Computed values

crystal	symmetry	system	functional	volume [Å³ per atom]
W2S3Te	Imm2	+2.4% biaxial strain in the (010) plane	PBE+D3(BJ)	20.1